At the r2SCAN+rVV10 level, the 6-cation-layer rutile (P42/mnm) TiO$_{2}$(100) slab in vacuum (clean slab with optimized in-plane lattice vectors, areas as cleaved) (remark: not checked against measurements) shows a lower principal in-plane strain from the bulk's lattice (positive if tensile) of -0.75 %, a higher principal in-plane strain from the bulk's lattice (positive if tensile) of 2.27 % and an energy gained by relaxing the in-plane lattice of 6.3 meV per cation.